Within DD-r2SCANH, AuCuGa$_2$O$_4$ (P$\bar{6}$m2) (at 8 GPa) is found to have a theoretical band gap of 1.92 eV.
YZrPt (P4/nmm) was studied in DFT (LDA), where its theoretical band gap equals 0.00 eV.